DFT results

crystal  symmetry  system  theory  remark  lowest principal value of the elastic dipole (positive if it expands the crystal) (charge -3, Fermi level at the valence band top) [eV]  middle principal value of the elastic dipole (positive if it expands the crystal) (charge -3, Fermi level at the valence band top) [eV]  highest principal value of the elastic dipole (positive if it expands the crystal) (charge -3, Fermi level at the valence band top) [eV]
θ-aluminum oxide  C2/m  complex formed by an Al vacancy and Al-site Y (VAl–YAl), ground-state configuration along the migration path  r²SCAN  a rival form or path lies close; not checked against measurements  -7.1  19.6  30.8